## HfZrS2Se2 [P2_1/m], two-dimensional structure, 1-layer-thick film
r²SCAN+D3(BJ)-ATM results
CBM depth below vacuum: 5.12 eV

## calcium hexafluorotitanate (CaTiF6) [Fm-3m], (001) face, slab thickness = 8.2 Å
r²SCAN+D3(BJ) results
CBM depth below vacuum: 4.66 eV

## BaAgAsTe3 [P21/m], (110) surface, 7.8 Å film
rev-vdW-DF2 results
CBM depth below vacuum: 3.48 eV

## Ca2SnTe3 (11-20) surface [P-3m1], slab thickness = 4.5 Å
HISS results
CBM depth below vacuum: 2.52 eV

## Rb2PdH2 (001) surface [I4/mmm], slab thickness = 6.3 Å
AM05 results
CBM depth below vacuum: 0.36 eV

## CaSnS2 (100) surface [P4/nmm], slab thickness = 8.1 Å
hybrid DFT (HSE06) results
CBM depth below vacuum: 3.08 eV

## indium(I) selenide (In2Se) [P6_3/mmc], (0001) face, slab thickness = 5.6 Å
HSEsol+SOC results
CBM depth below vacuum: 3.59 eV

## ordered Ga0.6Al0.4P (100) surface [C2], slab thickness = 12.9 Å
DFT (PBEsol) results
CBM depth below vacuum: 3.94 eV

## CdZn4S3Te2 (010) surface [Imm2], slab thickness = 8.1 Å
DFT (PBEsol) results
CBM depth below vacuum: 3.90 eV

## SnZnO2 (010) surface [Pm], slab thickness = 15.3 Å
vdW-DF2 results
CBM depth below vacuum: 3.60 eV

## Y2AuP2O (110) surface [C2/m], slab thickness = 11.5 Å
DFT (PBEsol) results
CBM depth below vacuum: 3.07 eV

## IrSF [P3m1], two-dimensional structure, 1-layer-thick film
MS2 results
remark: doubtful
CBM depth below vacuum: 3.82 eV

## MgZn2Te3 [I-4m2], (100) surface, 8.7 Å film
HISS results
CBM depth below vacuum: 3.06 eV

## BaCrO4 [Pnma], (100) surface, 9.0 Å film
rMS-RPBEl results
CBM depth below vacuum: 2.72 eV

## Cs2OsCl5Br (100) surface [I4mm], slab thickness = 3.6 Å
HSE12s results
CBM depth below vacuum: 4.36 eV

## elpasolite K2NaCrF6 (110) surface, slab thickness = 5.8 Å
r²SCAN+rVV10 results
CBM depth below vacuum: 1.78 eV

## BaAs2P (001) surface [C2/m], slab thickness = 13.5 Å
DFT (r2SCAN) results
CBM depth below vacuum: 3.25 eV

## BeTlSbCl6 [P3], two-dimensional structure, thickness of 2 layers
r²SCAN+rVV10 results
remark: doubtful
CBM depth below vacuum: 1.67 eV

## cesium tribromide (CsBr3) [R-3m], (11-20) face, slab thickness = 12.8 Å
HISS+SOC results
CBM depth below vacuum: 3.85 eV

## antifluorite Li2S [Fm-3m], (110) surface, 4.0 Å film
PBEsol+D3(BJ) results
CBM depth below vacuum: 1.85 eV

## arsenic dioxide (AsO2), two-dimensional structure
hybrid DFT (HSE06) results
CBM depth below vacuum: 4.44 eV

## GeTe2, (001) film, about 12 Å thick, with S for the outermost Te
DFT (PBEsol) results
CBM depth below vacuum: 4.81 eV

## GaAlSSe2 (010) surface [Cc], slab thickness = 23.0 Å
DFT (PBEsol) results
CBM depth below vacuum: 3.96 eV

## K2Na2HgAs2 (11-20) surface [R-3m], slab thickness = 13.3 Å
MS0 results
CBM depth below vacuum: 2.40 eV